First-principles data

the sublimation 1/2 Zn2(C6H10NS2)4(s) → ZnC12H20N2S4(g) (C6H10NS2 has SMILES S=C([S-])N1CCCCC1), molecular crystal, space group P-1, 1 formula unit per primitive cell; PBE0-D4//rev-vdW-DF2 (remark: the same calculation in rev-vdW-DF2 missed its lab check on differences between like compounds); E_sub (no ZPE or thermal corrections): 159.2 kJ/mol; sublimation enthalpy at 298 K from the static energy with a −2RT correction: 154.2 kJ/mol
the reaction Mo(N(CH3)2)4* → Mo(CH3NCH2)(N(CH3)2)3* + H* on Mo(110) precovered with 14.3 Si per nm², 1.75 nm² cell; r²SCAN+rVV10//rev-vdW-DF2 (remark: the same calculation in rev-vdW-DF2 missed its lab check on clean surfaces' barriers); Ea,app (from the gas-phase reactant): -0.79 eV
amorphous InGaZnO4 (cooled at 270 K/ps), O atom (bonded to 1 In and 3 Zn; 2.87 Å from the defect) at interstitial H (charge -1; as H on metal; nearest metals Zn at 1.6 Å, In at 1.8 Å, Ga at 2.5 Å, Zn at 3.0 Å and In at 3.2 Å); DFT-r2SCAN (remark: such values missed their lab check; a learned potential made the glass; usually not the lowest form at this charge); electric quadrupole coupling constant C_Q of the O-17 nucleus: 1.37 MHz; η (EFG): 0.29
interstitially incorporated O2 molecule in amorphous indium-zinc oxide (In:Zn molar ratio of 2:1), mean for sites next to voids, Fermi energy at the conduction band edge, with respect to gaseous O2; HISS (remark: a learned potential made the glass; not checked against measurements, and a related check on crystals missed; without dispersion); formation energy of the defect in the 0 charge state: 1.28 eV; formation energy of the defect in the -1 charge state: 0.15 eV; formation energy of the defect in the -2 charge state: -0.55 eV
SiH3I/HfSi(210) (Si termination, lattice parameters b < c < a); detailed balance with unit sticking on r²SCAN+rVV10//rev-vdW-DF2 (remark: the same calculation in rev-vdW-DF2 missed its lab check on binding energies; some starts fell apart, so it may be short-lived); log10(kd/s⁻¹) for desorption at 200 °C: -4.8; log10(kd/s⁻¹) for desorption at 300 °C: -1.1; log10(kd/s⁻¹) for desorption at 400 °C: 1.5
bare W(110), C atom (in C6H17N3Si; bonded to 2 H and N, and to 3 W of the surface) of reacted SiH(NMe2)3 (split into C6H18N3Si (on W) and H (on W)), coverage 0.88 per nm²; RPBE ΔSCF on r²SCAN+rVV10 geometries (remark: not checked against measurements; other products may be lower); C 1s CLS (ref.: C bonded to 3 H and N in SiH(NMe2)3 gas, WF of adsorbate-free surface added): -0.92 eV
dehydrated amorphous SiO2 with strained, exposed Si sites and 1.4 free OH/nm², Si atom (bonded to 3 C and N) of intact adsorbed trimethyl(pyrrolidino)silane, surface concentration Γ = 0.69 nm⁻²; r²SCAN on r²SCAN+rVV10 geometries (remark: one small patch, and a learned potential made the glass; the surface is metastable, as it has a lower form); Bader effective charge of silicon in the ground state: 2.82 e; QTAIM charge of Si in the presence of the core hole, including the hole's charge: 1.97 e; screening electrons gained by the adsorbate with the core hole (Bader count, which overstates charge transfer): 0.09
a free-standing (110) film of 6 cation layers cut from tetragonal (P42/nmc) HfO2, indexed on a 3.6 × 3.6 × 5.2 Å cell, bare, held to its symmetry; r²SCAN+rVV10 (remark: not checked against measurements; keeps its phase only while its symmetry is held; the k-mesh can miss a band edge); ionisation energy (mean of both faces): 7.50 eV; EA (average of both surfaces): 3.59 eV; calculated Eg (counting any surface states): 3.9 eV
bare monoclinic ZrO2(-111), reaction Zr* + SiCl4(g) → [1 Si in Zr's place]* + ZrCl4(g) at a top Zr atom (originally bonded to 6 O), 1.33 nm² cell; ωB97M-V//r²SCAN+rVV10 (remark: not checked against measurements); reaction energy of the conversion: 1.10 eV
W at the Σ5 [001] symmetric tilt grain boundary with (210) boundary plane in fcc Rh, substitutional at Rh site, 6.19 solute atoms/nm²; DFT-r2SCAN; shortest W-Rh contact: 2.57 angstrom; Bader charge qB of the W impurity: 1.15 e; grain boundary expansion relative to the clean boundary, measured along the boundary normal: 0.05 angstrom
bixbyite In2O3 [Ia-3, no. 206]; r²SCAN + Boltzmann transport (3- and 4-phonon and isotope scattering) (remark: not checked against measurements); phonon thermal conductivity at 300 K with mean free paths limited to 20 nm by boundary scattering: 3.82 W/m-K; phonon thermal conductivity at 300 K with mean free paths limited to 100 nm by boundary scattering: 6.44 W/m-K; phonon thermal conductivity at 300 K with mean free paths limited to 1000 nm by boundary scattering: 10.8 W/m-K
Si on Mo's site in a stack of monoclinic HfO2(010) between Mo(110) electrodes with 5.6 more O per nm², electrode surface layer at interface 1, local coordination 9×Mo + 2×O, areal concentration 9.4×10¹³ cm⁻²; DFT-r2SCAN (remark: one site in one model; includes another atom's leaving its site; includes a wider rearrangement of the stack; not checked against measurements); formation energy at the electrode's Fermi level (against Si and bcc Mo): -0.74 eV
c-BAs, chlorine atom occupying an arsenic lattice site (Cl_As); DD-RSH-CAM; nearest-neighbor Cl-B distance (charge state +2): 2.20 angstrom; off-center displacement of Cl (charge state +2): 0.08 angstrom; nearest-neighbor Cl-B distance (charge state 0): 1.97 angstrom; off-center displacement of Cl (charge state 0): 0.33 angstrom
gas-phase reaction Fe(nacnac)2 → Fe(nacnac) + nacnac, nacnac: N,N'-dimethyl-2,4-pentanediiminato; a collision-limit estimate on ωB97M-V//PBE0-D3(BJ) (remark: not checked against measurements; a ground state's spin is unsure); log10 of an upper bound on the high-pressure rate constant in s⁻¹ at 200 °C: -26.3; log10 of an upper bound on the high-pressure rate constant in s⁻¹ at 300 °C: -18.0; log10 of an upper bound on the high-pressure rate constant in s⁻¹ at 400 °C: -12.2
polar orthorhombic (Pca21) ZrO2 with Ta on 3.12% of the cation sites and N on 1.56% of the anion sites, stress-free, one quasi-random Zr31TaO63N cell, uniform polarization reversal with the polar and spacer layers swapping roles; DFT-r2SCAN (remark: the same calculation in r2SCAN+rVV10 missed its lab check; another path to the same state is lower; real films switch at far lower fields); forward intrinsic coercive field (maximum-slope estimate from the switching path): 12.5 MV/cm; backward-switching intrinsic Ec, from the steepest gradient of the energy–polarization path: 11.7 MV/cm
e + La(NH2)3 → NH2 + La(NH2)2+ + 2e (dissociative ionization, gas phase); ωB97M-V//ωB97X-D3(BJ) (remark: not checked against measurements); thermodynamic threshold energy at 0 K: 8.88 eV